Crystal	System	Theory	Remark	Molecular E_ads, negative for exothermic adsorption [eV]
Ru(0001) (clean surface)	pentakis(dimethylamido)tantalum adsorbed on a full inhibitor layer of bis(dimethylamino)dimethylsilane (bound by SiMe2(NMe2)2 → SiC6H17N2* + ½ H2; 1.9 per nm²), less one molecule per cell,, 1.57 nm² cell	r2SCAN+rVV10	not checked against measurements	-1.26